Simulation summary

A nanosheet of ErHCl (space group R-3m, No. 166) (1L) was studied in rVV10, where its computed energy gap equals 0.00 eV.
In experiments on ZnS0.5Te0.5 (alloy), the band gap is 2.36 eV. ordered ZnS0.5Te0.5 (space group R3m, No. 160) was studied in PBE0@PBE, where its computed largest E_g near the Fermi energy equals 1.849 eV and its computed highest occupied to lowest unoccupied eigenvalue gap equals 1.849 eV.
The (100) face of Ba2In3Bi2 (space group C2/m, No. 12) (film thickness 17.3 Å) was studied in HSE06, where its computed energy gap equals 0.00 eV.
A neutral aluminum vacancy defect (VAl) (14-fold site) in Ru2NiCuAl2 (space group P4mm, No. 99) (periodic cell with 24 atoms) was studied in HSEsol, where its density of states within about 0.4 eV of the Fermi energy equals 0.653 states/eV per atom.
A nanosheet of NbSe2IBr (space group P-1, No. 2) (1L) was studied in LDA, where its E_vac − E_VBM equals 5.40 eV.
Within PBEsol, neutral antisite arsenic on the gold sublattice (AsAu) in AuSnAs (space group P1, No. 1) (36-atom supercell, referenced to the pure elements) is found to have an E_f of 0.97 eV.
Within LDA+U, Na3Li3Zn2NiO6 (space group P31m, No. 157) is found to have a density of states within about 0.4 eV of the Fermi energy of 0.181 states/eV per atom, a spin polarisation of the electronic states near the Fermi level of -99.97 % and a largest on-site spin moment of 1.597 μB.
Within LDA, a neutral Ar interstitial in CaGe2P2 (space group R-3m) (35-atom cell) is found to have a density of states within about 0.4 eV of the Fermi energy of 0.144 states/eV per atom.
Copper at the iridium position (CuIr) in Ti6IrBi (space group Pm-3, No. 200) (1/4 substitution) was studied in PBEsol+DMFT, where its maximum long-time d-shell magnetic moment in the paramagnetic phase equals 0.173 μB and its largest equal-time local magnetic moment of any d shell equals 1.673 μB.
Within r2SCAN+D3(BJ)-ATM+SOC, the (010) face of Hf3Rh2PdGaAl2 (space group Amm2, No. 38) (film thickness 6.2 Å) is found to have a computed energy gap of 0.00 eV.
Tin at the antimony position (SnSb) in RbLi2SbBr6 (space group R-3, No. 148) (1/4 substitution) was studied in r2SCAN, where its ΔE_sub equals -0.10 eV.
Within HSE06, a neutral gold vacancy defect (VAu) in Pd2Au3AgIn3 (space group P-62m, No. 189) (periodic cell with 27 atoms) is found to have a density of states within about 0.4 eV of the Fermi energy of 0.304 states/eV per atom.